Computed values

wurtzite-derived magnesium germanium nitride, point defect Ir$_{\mathrm{Ge}}$, 1 in 8 | MS2 | net spin magnetization integrated over the cell 1 Bohr magnetons | largest atomic spin magnetic moment 0.421 Bohr magnetons